Calculated properties

Crystal	System	Theory	Remark	Result
the aqueous equilibrium [WO3(OH)]⁻ + C7H6O3 ⇌ [WO2(C7H4O3)(OH)(H2O)]⁻	ligand, in any protonation state: salicylate	PBE0-D3(BJ)/SMD//B3LYP-D4 with no outer waters	not checked against measurements, and ωB97M-V/SMD's mean absolute error on binding constants is 9.3 log units	log K at 25 °C 0.4
reaction [TiO(C2H4NO2)(OH)3(H2O)]²⁻ + C2H5NO2 ⇌ [TiO(C2H4NO2)2(OH)2]²⁻ + 2 H2O in aqueous solution	ligand, in any protonation state: glycinate	r²SCAN-D4/SMD//B3LYP-D4 with no outer waters	not checked against measurements, and ωB97M-V/SMD's mean absolute error on binding constants is 9.3 log units	log K at 25 °C 6.8
formation of [Hf(C10H14N2O8)(H2O)2]²⁺ from [Hf(OH)2(H2O)6]²⁺ and C10H16N2O8 with release of 6 H2O in aqueous solution	ligand, in any protonation state: ethylenediaminetetraacetate	ωB97M-V/C-PCM//B3LYP-D4 with no outer waters	not checked against measurements, and ωB97M-V/SMD's mean absolute error on binding constants is 9.3 log units	log K at 25 °C 25.1
ligand exchange between [MoO3(C6H4O2)]²⁻ and C6H6O2 in water (yielding [MoO2(C6H4O2)2]²⁻ + H2O)	ligand, in any protonation state: catecholate	PBE0-D3(BJ)/SMD//B3LYP-D4 with 12 explicit outer waters	not checked against measurements, and ωB97M-V/SMD's mean absolute error on binding constants is 2.5 log units	log K at 25 °C 5.6
reaction [Ge(C2O4)2(OH)2]²⁻ + C2H2O4 ⇌ [Ge(C2O4)3]²⁻ + 2 H2O in aqueous solution	ligand, in any protonation state: oxalate	ωB97M-V/SMD//B3LYP-D4 with 12 explicit outer waters	not checked against measurements, and ωB97M-V/SMD's mean absolute error on binding constants is 2.5 log units	log K at 25 °C 1.8; ΔG° of reaction at 25 °C -10.3 kJ mol⁻¹
ligand exchange between [Hf(H3SiO4)(OH)5]²⁻ and H4SiO4 in water (yielding [Hf(H3SiO4)2(OH)4]²⁻ + H2O)	ligand, in any protonation state: silicate	r²SCAN-D4/SMD//B3LYP-D4 with no outer waters	not checked against measurements, and ωB97M-V/SMD's mean absolute error on binding constants is 9.3 log units	log K at 25 °C 7.6
substitution step from [MoO2(C2O4)(H2O)2] + C2H2O4 to [MoO2(C2HO4)2(H2O)] + H2O in water	ligand, in any protonation state: oxalate	ωB97M-V/SMD//B3LYP-D4 with no outer waters	not checked against measurements, and ωB97M-V/SMD's mean absolute error on binding constants is 9.3 log units	log K at 25 °C -1.7; ΔG° of reaction at 25 °C 9.5 kJ mol⁻¹
formation of [Ti(C2H4NO2)(OH)(H2O)3]²⁺ from [TiO(H2O)5]²⁺ and C2H5NO2 with release of 2 H2O in aqueous solution	ligand, in any protonation state: acetohydroxamate	LC-ωPBE-D3(BJ)/SMD//B3LYP-D4 with no outer waters	not checked against measurements, and ωB97M-V/SMD's mean absolute error on binding constants is 9.3 log units	log K at 25 °C 3.3
the aqueous equilibrium [Ge(OH)5]⁻ + C7H6O3 ⇌ [Ge(C7H4O3)(OH)3]⁻ + 2 H2O	ligand, in any protonation state: salicylate	LC-ωPBE-D3(BJ)/SMD//B3LYP-D4 with no outer waters	not checked against measurements, and ωB97M-V/SMD's mean absolute error on binding constants is 9.3 log units	log K at 25 °C 7.5
substitution step from [ReO3(OH)(H2O)] + C2H4O2 to [ReO3(C2H4O2)(OH)] + H2O in water	ligand, in any protonation state: acetate	DLPNO-CCSD(T)/CBS//B3LYP-D4 plus ωB97M-V/SMD solvation with no outer waters	not checked against measurements, and ωB97M-V/SMD's mean absolute error on binding constants is 9.3 log units	log K at 25 °C -2.4
the aqueous equilibrium [Sn(H3SiO4)(OH)3(H2O)2] + H4SiO4 ⇌ [Sn(H3SiO4)2(OH)2(H2O)2] + H2O	ligand, in any protonation state: silicate	ωB97M-V/C-PCM//B3LYP-D4 with no outer waters	not checked against measurements, and ωB97M-V/SMD's mean absolute error on binding constants is 9.3 log units	log K at 25 °C 3.3
reaction [TeO(H3SiO4)(OH)4]⁻ + H4SiO4 ⇌ [TeO(H3SiO4)2(OH)3]⁻ + H2O in aqueous solution	ligand, in any protonation state: silicate	ωB97M-V/SMD//B3LYP-D4 with 12 explicit outer waters	not checked against measurements, and ωB97M-V/SMD's mean absolute error on binding constants is 2.5 log units	log K at 25 °C 1.8; ΔG° of reaction at 25 °C -10.2 kJ mol⁻¹